When Bi at the Al position in corundum (Al2O3) (charge +1, spin 1/2, about C3 symmetry, nucleus: Al with 6 O at 1.82 to 2.00 Å, 3.43 Å from the atom with the most spin, mean of 3 alike) is calculated with hybrid DFT (HSE06) (remark: the isotropic part lacks core polarization), the a_iso(²⁷Al) is -4.10 MHz and the ²⁷Al dipolar hyperfine coupling b (A∥ = a_iso + 2b) is 0.47 MHz.
When a defect pair of Mg at the Al position and Ca at the Al position in wurtzite AlN (charge 0, spin 1, about Cs symmetry, nucleus: Al with 4 N at 1.87 to 1.88 Å, 4.86 Å from the atom with the most spin, mean of 2 alike) is calculated with hybrid DFT (HSE06) (remark: the ground state is unsure; the isotropic part lacks core polarization), the a_iso(²⁷Al) is -14.0 MHz and the ²⁷Al dipolar hyperfine coupling b (A∥ = a_iso + 2b) is 0.47 MHz.